With LAK on r2SCAN geometries, we obtain for a Ga atom (bonded to 4 O; 3.40 Å from the defect) at interstitial H (charge -1; as a hydroxyl; nearest metals Zn at 2.3 Å, Zn at 2.5 Å, Zn at 2.6 Å, In at 2.7 Å and Ga at 3.3 Å) in amorphous InGaZnO$_{4}$ (remark: such values missed their lab check; a learned potential made the glass; it may ionize in a larger cell; metals trap two of the electrons, and in HSE06 such forms are almost never as stable as charge +1) a quadrupole coupling C_Q of ⁷¹Ga of 15.8 MHz.